With r²SCAN, we obtain for Zr₃Ir₂NiZnAl₂ [Amm2, orthorhombic] a density of states within about 0.2 eV of the Fermi level of 0.568 states/eV per atom.

With sX-LDA, we obtain for HfPdAgAl [F-43m] a density of states within about 0.2 eV of the Fermi level of 0.308 states/eV per atom and a mean Fermi velocity of 6.374 10⁵ m/s.

Calculations on VAu₃ [P4/nmm, tetragonal] with r²SCAN yield a density of states within about 0.2 eV of the Fermi level of 0.680 states/eV per atom.

Calculations on ScPtPd2 [P4/mmm] (at 15 GPa) with HISS yield a density of states within about 0.2 eV of the Fermi level of 0.387 states/eV per atom and a mean Fermi velocity of 6.077 10⁵ m/s.

With PBEsol, we obtain for HfZrMn₄ [F4̄3m, cubic] a density of states within about 0.2 eV of the Fermi level of 1.074 states/eV per atom, a spin polarisation near the Fermi level of 36.75 %, a shear modulus (Hill average) of 55.82 GPa, a Young's modulus (Hill average) of 153.6 GPa, an elastic constant C11 of 281.8 GPa and an elastic constant C12 of 168.5 GPa.

With PBEsol, we obtain for MgY₃O [Pm3̄m, cubic] (on the lattice of MgSc3O) a density of states within about 0.2 eV of the Fermi level of 0.562 states/eV per atom.

Calculations on Nb6RuSn [Pm-3] with optB88-vdW yield a density of states within about 0.2 eV of the Fermi level of 0.912 states/eV per atom.

Calculations on PbSi₂CGe₂ [P3m1, trigonal] (+2% biaxial strain in the (11-20) plane) with PBEsol+D3(BJ) yield a density of states within about 0.2 eV of the Fermi level of 0.072 states/eV per atom, an energy relative to the unstrained cell of 8.841 meV/atom and a mean in-plane stress, positive in tension of 3.449 GPa.

With HSE06, we obtain for HfTiNbCu [P4mm, tetragonal] (on the lattice of HfTiNbAu) a density of states within about 0.2 eV of the Fermi level of 0.904 states/eV per atom and a mean Fermi velocity of 4.008 10⁵ m/s.

With PBEsol, we obtain for Mg₃Pd₂CuGa₃ [P6̄2m, hexagonal] a density of states within about 0.2 eV of the Fermi level of 0.357 states/eV per atom.

Calculations on MoSi2-type Au₂Al [I4/mmm, tetragonal] (+1% biaxial strain in the (001) plane, other dimensions held) with WC yield a density of states within about 0.2 eV of the Fermi level of 0.245 states/eV per atom and a mean Fermi velocity of 11.48 10⁵ m/s.

Calculations on AuCu₃Zn₄ [P4/mmm, tetragonal] with PBEsol yield a density of states within about 0.2 eV of the Fermi level of 0.251 states/eV per atom.

Calculations on ZnTl₂ [I4/mcm, tetragonal] (on the lattice of ZnIn2) with HSE12s+SOC yield a density of states within about 0.2 eV of the Fermi level of 0.336 states/eV per atom.

With HSEsol, we obtain for VPt₅ [Cmmm, orthorhombic] (on the lattice of TiPt5) a density of states within about 0.2 eV of the Fermi level of 0.583 states/eV per atom, a spin polarisation near the Fermi level of 23.94 % and a largest spin moment on one atom of 1.838 μB.

With rVV10, we obtain for CdPbSe₂ [P4/mmm, tetragonal] a density of states within about 0.2 eV of the Fermi level of 0.194 states/eV per atom and a mean Fermi velocity of 5.732 10⁵ m/s.

Calculations on BaNiBiO₆ [P312, trigonal] with r²SCAN+rVV10 yield a density of states within about 0.2 eV of the Fermi level of 0.830 states/eV per atom, a spin polarisation near the Fermi level of -97.00 % and a largest spin moment on one atom of 0.156 μB.